## KCdSb [P4/nmm, no. 129], neutral Sb-on-Cd antisite defect, pure-element reservoirs, 24-atom supercell
SevenNet-0+D3(BJ) (machine-learned potential) results
energy of formation: 0.8 eV

## Hf4Co7Ge6 [Im-3m, no. 229], neutral Hf-on-Co antisite defect (6-fold site), pure-element reservoirs, 34-atom supercell
GGA-PBE results
remark: doubtful: it includes the strain energy of another functional's geometry
energy of formation: 1.8 eV

## LaNi2P2 [I4/mmm], neutral La vacancy, 25-atom cell, from the pure elements
rSCAN results
remark: doubtful: it includes the strain energy of another functional's geometry
energy of formation: 4.6 eV

## Co4GeSi3 [R3, no. 146], neutral Ge vacancy, pure-element reservoirs, 32-atom supercell
TPSS results
remark: doubtful: it includes the strain energy of another functional's geometry
energy of formation: 2.2 eV

## BaSrTa2O6 [P4/mmm, no. 123], neutral O vacancy (site 2 of 3), pure-element reservoirs, 30-atom supercell
GGA-PBEsol results
energy of formation: 6.4 eV

## SnPtS2Se2 [P3m1, no. 156], neutral Sn-on-Se antisite defect (next to 3 Pt), pure-element reservoirs, 24-atom supercell
SevenNet-0 (machine-learned potential) results
remark: doubtful: it includes the strain energy of another functional's geometry
energy of formation: -0.2 eV

## InAl3N4 [P3m1], neutral Al-on-In antisite, 32-atom cell, from the pure elements
MACE-MPA-0 (machine-learned potential) results
energy of formation: -3.4 eV

## face-centered cubic Co, neutral Co self-interstitial, pure-element reservoirs, 27-atom supercell
r²SCAN results
energy of formation: 5.3 eV

## FePtPd2Ni4 [Pmm2, no. 25], neutral Fe vacancy, -0.5% equibiaxial strain parallel to (010) ({100} of the underlying tetragonal lattice), 32-atom simulation cell, pure elements as reservoirs
PET-OMat-S (machine-learned potential) results
energy of formation: 1.7 eV

## Pd3Li3Al2 [Pmm2, no. 25], neutral Li-on-Al antisite defect (site 2 of 2), pure-element reservoirs, 32-atom supercell
SevenNet-l3i5 (machine-learned potential) results
energy of formation: 0.4 eV

## Pt2Al3 [P-3m1, no. 164], neutral Al vacancy (11-fold site), 30-atom supercell, Pt-rich conditions
SevenNet-0 (machine-learned potential) results
energy of formation: 0.0 eV

## TaMoS3Se [P3m1], neutral Se-on-Mo antisite, 24-atom cell, from the pure elements
rev-vdW-DF2 results
energy of formation: 5.4 eV

## Hf2TaNbN4 [P3m1, no. 156], neutral N vacancy (next to 3 Hf and 3 Ta), pure-element reservoirs, 32-atom supercell
GGA-PBE results
energy of formation: 2.9 eV

## GaP, neutral P vacancy, 32-atom supercell, Ga-rich conditions
MS2 results
remark: doubtful: it includes the strain energy of another functional's geometry
energy of formation: 2.9 eV

## VTaNbC3 [P-1, no. 2], neutral Ta vacancy, pure-element reservoirs, 24-atom supercell
PET-OMat-S (machine-learned potential) results
energy of formation: 4.4 eV

## IrWO5 [Amm2], neutral O vacancy (next to 2 W), 28-atom cell, from the pure elements
r²SCAN results
energy of formation: 5.0 eV